DFT results

| crystal | space group | case | method | result |
|---|---|---|---|---|
| monoclinic InGaZnO4 | P2/m, No. 10 | vacancy–Si defect pair (V_In–Si_Ga), row-ordered Ga/Zn, charge state -2, at the In site coordinated by 6 O (2.15–2.21 Å) | r2SCAN | net atomic charge from Bader analysis for one Zn atom 4.4 Å from the center of the defect 1.33 e; net atomic charge from Bader analysis for one Ga atom 4.4 Å from the center of the defect 1.92 e |
| wurtzite ZnO | P63mc | F on O's site next to S on O's site, charge +1 | r2SCAN | net atomic charge from Bader analysis for one Zn atom 3.6 Å from the center of the defect 1.28 e; net atomic charge from Bader analysis for one O atom 3.9 Å from the center of the defect -1.28 e; mean Bader charge on 2 O atoms at 4.2 Å from the defect centre -1.27 e; net atomic charge from Bader analysis for one O atom 4.5 Å from the center of the defect -1.27 e; net atomic charge from Bader analysis for one O atom 4.6 Å from the center of the defect -1.27 e |